Si incorporated on the P sublattice (Si_P) (site 4 of 4) in B3P2Sb (No. 156) (1 in 16) was studied in GGA-PBEsol (remark: doubtful), where its substitution energy E_sub equals 0.66 eV.
Within GGA-PBEsol, In substituting for Al in Ti2MoAlC2 (P63mc) (1 in 8) is found to have a substitution energy E_sub of 0.41 eV.
In incorporated on the Mg sublattice (In_Mg) (site 1 of 2) in high-pressure clinoenstatite (magnesium metasilicate) (1 in 12) was studied in r2SCAN+D3(BJ)-ATM, where its substitution energy E_sub equals 6.06 eV.
Within r2SCAN+rVV10+SOC, Ga incorporated on the Al sublattice (Ga_Al) (5-fold site) in Ti2CoCu3Al2 (No. 6) (1 in 8) (remark: doubtful: it includes the strain energy of another functional's geometry) is found to have a substitution energy E_sub of 0.09 eV.
Within AM05, Se substituting for Te (site 2 of 2) in Cd5ZnS4Te2 (P3m1) (1 in 8) (remark: doubtful: it includes the strain energy of another functional's geometry) is found to have a substitution energy E_sub of -0.69 eV.
Within GGA-PBEsol, Sn incorporated on the In sublattice (Sn_In) in TiAgZnIn (No. 99) (1 in 8) is found to have a substitution energy E_sub of 0.01 eV.
Pb incorporated on the In sublattice (Pb_In) in Y6PtIn2 (No. 189) (1 in 6) was studied in PET-OMAD-S (machine-learned potential), where its substitution energy E_sub equals -0.38 eV.
Within rSCAN, Zr incorporated on the La sublattice (Zr_La) (9-fold site) in La8As5P (No. 82) (1 in 16) (remark: doubtful: it includes the strain energy of another functional's geometry) is found to have a substitution energy E_sub of 1.29 eV.
Sn incorporated on the Bi sublattice (Sn_Bi) in BiSb5Te9 (No. 156) (1 in 4) was studied in rVV10, where its substitution energy E_sub equals 0.07 eV.
Within GGA-PBEsol, Ag substituting for Ru in Ru2CoAl3 (P-3m1) (1 in 12) (remark: doubtful) is found to have a substitution energy E_sub of 0.62 eV.
As substituting for Te (site 3 of 3) in Hf2Nb2S5Te3 (Pm) (1 in 6) was studied in HSE06+D3(BJ), where its substitution energy E_sub equals 0.57 eV.
Within HSE, Zn incorporated on the Au sublattice (Zn_Au) (site 1 of 2) in YAu3 (No. 59) (1 in 24) (remark: doubtful: it includes the strain energy of another functional's geometry) is found to have a substitution energy E_sub of 0.29 eV.
Within r2SCAN+D3(BJ), Si incorporated on the Sb sublattice (Si_Sb) in Au2Sb (No. 194) (1 in 8) is found to have a substitution energy E_sub of 0.36 eV.
Hf incorporated on the Cd sublattice (Hf_Cd) in CdAs2 (cadmium diarsenide) (No. 98) (1 in 8) was studied in r²SCAN, where its substitution energy E_sub equals 0.94 eV.
Within MS-PBEl, Pb incorporated on the Y sublattice (Pb_Y) in YB6 (yttrium hexaboride) (No. 221) (1 in 8) (remark: doubtful: it includes the strain energy of another functional's geometry) is found to have a substitution energy E_sub of 4.14 eV.
Bi incorporated on the Sn sublattice (Bi_Sn) (site 2 of 3) in La2Pd3TiSn4 (No. 21) (1 in 12) was studied in vdW-DF2 (remark: doubtful: it includes the strain energy of another functional's geometry), where its substitution energy E_sub equals 0.41 eV.
Sb substituting for Hf in SrHfO3 (R-3c) (1 in 6) was studied in MS-PBEl (remark: doubtful: it includes the strain energy of another functional's geometry), where its substitution energy E_sub equals 7.78 eV.
Within HSE, Ag substituting for Au (5-fold site) in La2PdAu3Ge4 (P4mm) (1 in 12) (remark: doubtful: it includes the strain energy of another functional's geometry) is found to have a substitution energy E_sub of 0.74 eV.
Si incorporated on the Sb sublattice (Si_Sb) in V6GeSb (No. 200) (1 in 4) was studied in r2SCAN+SOC, where its substitution energy E_sub equals -1.09 eV.
Within r2SCAN+D3(BJ), Cl substituting for S (site 4 of 7) in NbW3S7Se (Cm) (1 in 14) is found to have a substitution energy E_sub of -0.33 eV.
Zr incorporated on the Ti sublattice (Zr_Ti) (site 1 of 2) in Ti4BiN2S (No. 187) (1 in 16) was studied in r2SCAN-L (remark: doubtful: it includes the strain energy of another functional's geometry), where its substitution energy E_sub equals 0.04 eV.
Within r2SCAN+D3(BJ)-ATM, Ag incorporated on the Pd sublattice (Ag_Pd) (11-fold site) in VPd5As (No. 123) (1 in 20) (remark: doubtful: it includes the strain energy of another functional's geometry) is found to have a substitution energy E_sub of 1.11 eV.
Within r²SCAN, Sb incorporated on the Si sublattice (Sb_Si) (next to 4 Ni, 2 Rh and 4 Si) in RhNiSi2 (No. 99) (1 in 16) is found to have a substitution energy E_sub of 1.40 eV.
Within OFR2, Mg incorporated on the Ru sublattice (Mg_Ru) (site 2 of 2) in 9R-barium ruthenate (No. 166) (1 in 6) (remark: doubtful: it includes the strain energy of another functional's geometry) is found to have a substitution energy E_sub of -2.76 eV.